amorphous In-Ga oxide (In:Ga = 1:1), O atom (bonded to 2 In and 2 Ga at 1.87 to 2.29 Å), defect-free, quenched sample 4
functional: LAK on r2SCAN geometries
remark: such values missed their lab check; a learned potential made the glass
NQCC C_Q for ¹⁷O: 3.02 MHz

amorphous InGaZnO4 with a low mass density of 4.75 g cm⁻³, O atom (bonded to 1 In, 1 Ga and 1 Zn; 3.67 Å from the defect) at interstitial H (charge +1; as a hydroxyl; nearest metals Zn at 2.4 Å, In at 2.5 Å, Zn at 2.6 Å, Ga at 3.3 Å and Ga at 3.7 Å)
functional: r2SCAN
remark: such values missed their lab check; a learned potential made the glass
NQCC C_Q for ¹⁷O: 5.39 MHz
quadrupolar asymmetry parameter ηQ: 0.21

amorphous In-Ga-Zn oxide (In:Ga:Zn = 2:2:1), O atom (bonded to 3 Ga at 1.83 to 1.89 Å), defect-free, quenched sample 2
functional: LAK on r2SCAN geometries
remark: such values missed their lab check; a learned potential made the glass
NQCC C_Q for ¹⁷O: 4.86 MHz

am-Ga2O3, O atom (bonded to 3 Ga; 2.62 Å from the defect) at interstitial H (charge +1; as a hydroxyl; nearest metals Ga at 2.5 Å, Ga at 2.6 Å, Ga at 2.9 Å, Ga at 3.0 Å and Ga at 3.3 Å)
functional: r2SCAN
remark: such values missed their lab check; a learned potential made the glass
NQCC C_Q for ¹⁷O: 5.45 MHz
quadrupolar asymmetry parameter ηQ: 0.17

In-Ga-Zn oxide (amorphous, 1:1:4 metal atomic ratio), O atom (bonded to 4 Zn; 3.76 Å from the defect) at interstitial H (charge +1; as a hydroxyl; nearest metals Zn at 2.5 Å, Zn at 2.5 Å, Zn at 2.6 Å, Zn at 2.7 Å and Ga at 3.2 Å)
functional: HSE06 on r2SCAN geometries
remark: such values missed their lab check; a learned potential made the glass
NQCC C_Q for ¹⁷O: 2.08 MHz

amorphous gallium-zinc oxide (2:1 Ga:Zn), O atom (bonded to 2 Ga and 1 Zn; 2.79 Å from the defect) at an O vacancy holding two H (charge 0; as two H on metals; the missing O was bonded to 3 Ga; nearest metals Ga at 1.6 Å, Ga at 2.2 Å, Ga at 3.1 Å, Zn at 3.2 Å and Ga at 3.3 Å)
functional: r2SCAN
remark: such values missed their lab check; a learned potential made the glass
NQCC C_Q for ¹⁷O: 4.85 MHz
quadrupolar asymmetry parameter ηQ: 0.11

In-Ga-Zn oxide (amorphous, 2:1:1 metal atomic ratio), O atom (bonded to 1 In, 1 Ga and 1 Zn at 1.84 to 2.27 Å), pristine structure from quench run 1
functional: r2SCAN
remark: such values missed their lab check; a learned potential made the glass
NQCC C_Q for ¹⁷O: 3.78 MHz
quadrupolar asymmetry parameter ηQ: 0.79

In-Ga-Zn oxide (amorphous, 3:1:2 metal atomic ratio), O atom (bonded to 2 In and 1 Zn; to 3 In and 1 Zn without the defect; 2.63 Å from the defect) at an O vacancy holding one H (charge -1; as H on metal; the missing O was bonded to 2 In and 2 Zn; nearest metals In at 1.3 Å, In at 1.7 Å, In at 2.8 Å, Zn at 3.8 Å and Ga at 3.8 Å)
functional: r2SCAN
remark: such values missed their lab check; a learned potential made the glass; metals trap two of the electrons, and in HSE06 such forms are almost never as stable as charge +1
NQCC C_Q for ¹⁷O: 5.29 MHz
quadrupolar asymmetry parameter ηQ: 0.42

amorphous indium-zinc oxide (1:5 In:Zn), O atom (bonded to 4 Zn at 1.89 to 2.28 Å), pristine structure from quench run 2
functional: HSE06 on r2SCAN geometries
remark: such values missed their lab check; a learned potential made the glass
NQCC C_Q for ¹⁷O: -2.77 MHz

amorphous gallium-zinc oxide (1:1 Ga:Zn), O atom (bonded to 1 Ga and 3 Zn; 2.70 Å from the defect) at an O vacancy (charge 0; the missing O was bonded to 2 Ga and 2 Zn; nearest metals Ga at 1.4 Å, Ga at 1.6 Å, Zn at 2.3 Å, Zn at 2.8 Å and Zn at 2.9 Å)
functional: r2SCAN
remark: such values missed their lab check; a learned potential made the glass
NQCC C_Q for ¹⁷O: 2.35 MHz
quadrupolar asymmetry parameter ηQ: 0.88

amorphous In-Ga-Zn oxide (In:Ga:Zn = 3:1:1), O atom (bonded to 3 In and 1 Ga; 3.01 Å from the defect) at an O vacancy holding one H (charge +1; as H on metal; the missing O was bonded to 3 In; nearest metals In at 2.0 Å, In at 2.1 Å, In at 2.2 Å, In at 3.2 Å and Ga at 3.6 Å)
functional: HSE06 on r2SCAN geometries
remark: such values missed their lab check; a learned potential made the glass
NQCC C_Q for ¹⁷O: -2.92 MHz

amorphous In-Ga-Zn oxide (In:Ga:Zn = 1:3:2), O atom (bonded to 4 Zn; 3.94 Å from the defect) at an O vacancy holding two H (charge +2; as one H on metal and a hydroxyl; the missing O was bonded to 2 Ga and 1 Zn; nearest metals Ga at 1.9 Å, Ga at 2.0 Å, Zn at 2.9 Å, Ga at 3.3 Å and Ga at 3.3 Å)
functional: HSE06 on r2SCAN geometries
remark: such values missed their lab check; a learned potential made the glass
NQCC C_Q for ¹⁷O: -1.31 MHz

In-Ga-Zn oxide (amorphous, 4:2:3 metal atomic ratio), O atom (bonded to 4 In at 2.10 to 2.46 Å), pristine structure from quench run 2
functional: HSE06 on r2SCAN geometries
remark: such values missed their lab check; a learned potential made the glass
NQCC C_Q for ¹⁷O: 3.45 MHz

amorphous gallium-zinc oxide (1:2 Ga:Zn), O atom (bonded to 1 Ga and 3 Zn; 3.30 Å from the defect) at an O vacancy (charge +2; the missing O was bonded to 4 Zn; nearest metals Zn at 2.1 Å, Zn at 2.4 Å, Zn at 2.5 Å, Zn at 2.9 Å and Ga at 3.0 Å)
functional: r2SCAN
remark: such values missed their lab check; a learned potential made the glass; includes a lasting rearrangement of the glass
NQCC C_Q for ¹⁷O: 1.78 MHz
quadrupolar asymmetry parameter ηQ: 0.39

In-Ga-Zn oxide (amorphous, 1:4:1 metal atomic ratio), O atom (bonded to 4 Ga; 3.52 Å from the defect) at an O vacancy holding two H (charge 0; as two H on metals; the missing O was bonded to 3 Ga; nearest metals Ga at 1.8 Å, Ga at 2.0 Å, Ga at 2.4 Å, Ga at 2.8 Å and Zn at 3.2 Å)
functional: LAK on r2SCAN geometries
remark: such values missed their lab check; a learned potential made the glass
NQCC C_Q for ¹⁷O: 3.15 MHz

In-Ga-Zn oxide (amorphous, 10:1:1 metal atomic ratio), O atom (bonded to 4 In; 3.60 Å from the defect) at interstitial H (charge +1; as a hydroxyl; nearest metals In at 2.5 Å, In at 2.6 Å, In at 2.6 Å, In at 2.9 Å and In at 3.1 Å)
functional: LAK on r2SCAN geometries
remark: such values missed their lab check; a learned potential made the glass
NQCC C_Q for ¹⁷O: -2.66 MHz

amorphous indium-zinc oxide (1:2 In:Zn), O atom (bonded to 3 In and 1 Zn; 3.54 Å from the defect) at an O vacancy (charge 0; the missing O was bonded to 2 In and 3 Zn; nearest metals Zn at 2.0 Å, In at 2.0 Å, Zn at 2.1 Å, In at 2.2 Å and Zn at 2.5 Å)
functional: r2SCAN
remark: such values missed their lab check; a learned potential made the glass; it may ionize in a larger cell
NQCC C_Q for ¹⁷O: 1.86 MHz
quadrupolar asymmetry parameter ηQ: 0.71

In-Ga-Zn oxide (amorphous, 5:1:6 metal atomic ratio), O atom (bonded to 1 In and 3 Zn at 2.01 to 2.17 Å), pristine structure from quench run 1
functional: LAK on r2SCAN geometries
remark: such values missed their lab check; a learned potential made the glass
NQCC C_Q for ¹⁷O: 1.96 MHz

amorphous In-Ga oxide (In:Ga = 3:1), O atom (bonded to 3 In and 1 Ga; 3.09 Å from the defect) at an O vacancy holding one H (charge -1; as H on metal; the missing O was bonded to 3 In and 1 Ga; nearest metals Ga at 1.3 Å, In at 1.7 Å, In at 2.6 Å, In at 2.6 Å and In at 3.7 Å)
functional: LAK on r2SCAN geometries
remark: such values missed their lab check; a learned potential made the glass; metals trap two of the electrons, and in HSE06 such forms are almost never as stable as charge +1
NQCC C_Q for ¹⁷O: -2.69 MHz